clean tungsten (110) surface, full inhibitor layer of pentanenitrile (bound by BuCN → C5H8N* + ½ H2), lateral cell area 1.48 nm², 2.7 molecules per square nanometre | r2SCAN+rVV10 | work function (WF): 3.40 eV
fragmentation of an isolated IrI(CO) molecule into IrI⁻ and CO upon electron attachment | PBE0-D3(BJ)//ωB97X-D3(BJ) (remark: not checked against measurements; a ground state's spin is unsure) | thermochemical threshold E_th(0 K): 0.73 eV
amorphous Si3N4 with 4.3 NH2 and 4.3 NH per nm², reaction [C7H5O2]* + Ru(tmm)(CO)3 → [C7H5O2]Ru(tmm)(CO)2* + CO (Ru(tmm)(CO)3 = tricarbonyl(trimethylenemethane)ruthenium) at a full inhibitor layer of benzoic acid (bound by PhCOOH + NH2* → C7H5O2* + NH3; 4.3 per nm²), 1.16 nm² cell, gas at 10 Pa | transition-state theory on HSE06-D3(BJ)//r2SCAN+rVV10 (remark: not checked against measurements; from a constrained structure, not a true saddle; its edge-sharing tetrahedra may be unusually reactive; one patch of a glass that a learned potential made; the final products' energy is unknown; the slab has a lower form; with estimated vibrations) | lg(r_net / s⁻¹) per site, competing pathways excluded, T = 150 °C: -62.6 | lg(r_net / s⁻¹) per site, competing pathways excluded, T = 250 °C: -50.7 | lg(r_net / s⁻¹) per site, competing pathways excluded, T = 350 °C: -42.5
the gas-phase insertion BCl3 + SiH2 → BCl2SiH2Cl | ωB97X-D3(BJ) | q_Hirshfeld(B) in the product: 0.07 e | q_Hirshfeld(Si) in the product: 0.26 e
Si (space group Fd-3m), cleavage through a sheet of As on Si sites in the (111) plane, 1.95 As per nm² or 1 per 4 primitive cells of the plane, neutral cell, cut between atomic planes 2.36 Å apart | r2SCAN (remark: on a k-mesh that may miss the band edges) | theoretical bandgap at a rigid opening displacement of 0.25 Å: 0.00 eV | theoretical bandgap at a rigid opening displacement of 0.45 Å: 0.00 eV | theoretical bandgap at a rigid opening displacement of 0.53 Å: 0.00 eV | theoretical bandgap at a rigid opening displacement of 0.65 Å: 0.00 eV | theoretical bandgap at a rigid opening displacement of 0.9 Å: 0.00 eV | theoretical bandgap at a rigid opening displacement of 1.4 Å: 0.00 eV
clean Ge(111)-2×2 with adatoms, reaction SiHCl3(g) → SiHCl2* + Cl* (dissociative adsorption; SiHCl2 goes to the Ge adatom and Cl to the Ge rest atom) at an adatom and the nearest rest atom (bare Ge and bare Ge), 1.66 nm² cell | HSE06-D3(BJ)//r2SCAN+rVV10 (remark: r2SCAN+rVV10 missed its lab check on barriers) | activation energy from the adsorbed state: 1.38 eV | TS energy vs. separated reactants: 0.75 eV | E_a,rev: 1.81 eV | energetic span of the reaction path (largest rise from any state to a later one): 1.38 eV
the gas-phase dissociative electron attachment e⁻ + GeCl3(NEt2) → GeCl3 + NEt2⁻ | B2GP-PLYP-D3(BJ)//ωB97X-D3(BJ) (remark: not checked against measurements) | thermochemical threshold E_th(0 K): 2.48 eV
Al2Ca (space group Fd-3m), Al_Ca-V_Ca pair | PBEsol (remark: the same calculation in r2SCAN missed its lab check on diffusion in compounds) | effective defect formation energy in the stoichiometric compound at 300 °C: 3.01 eV
amorphous InGaZnO4 of low density (5.53 g/cm³), O atom (neighbours Ga at 1.85 Å (which has 4 O), Zn at 1.93 Å (4 O), In at 2.11 Å (5 O), Zn at 2.41 Å (5 O)), defect-free, quenched sample 2, 1 eV broadening, energy scale calibrated to ZnO's measured peak | LAK with a full core hole on r2SCAN geometries (remark: not checked against measurements; a learned potential made the glass) | X-ray absorption cross-section σ at O K-edge peak 1 of 3: 0.76 Mb | O K-edge absorption cross section at the 2nd of 3 peaks: 0.93 Mb | σ_abs at the 3rd of 3 O K-edge peaks: 0.86 Mb
Ru(0001), with a quarter layer of O in hcp hollows (2×2), Cr atom (in C5CrO5; bonded to 5 C, and to 3 Ru of the surface) of reacted Cr(CO)6 (split into C5CrO5 (on Ru) and CO (on Ru)), coverage 0.99 per nm² | r2SCAN on r2SCAN+rVV10 geometries (remark: other products may be lower) | atoms-in-molecules (AIM) charge on Cr in the ground state: 1.14 e | net Bader charge of the core-ionized chromium atom, core-hole charge included: 0.87 e | extra electrons in the adsorbate's Bader volumes with the core hole relative to the ground state (overestimate of charge transfer): 0.98
gas-phase ion-pair formation e⁻ + Sc(OMe)2 → Sc(OMe)⁺ + OCH3⁻ + e⁻ | PBE0-D3(BJ)//ωB97X-D3(BJ) (remark: not checked against measurements) | thermochemical threshold E_th(0 K): 9.24 eV
SiI2OC(CH3)(CHC(CH3)(O)) adsorbed on Co/Si-terminated CoSi(100) | rev-vdW-DF2 (remark: an adsorbate has partly split; some starts fell apart, so it may be short-lived) | length of the longest C-O bond within the adsorbed species: 1.40 Å | intra-adsorbate O–Si bond length: 1.71 Å | length of the longest Si-I bond within the adsorbed species: 2.96 Å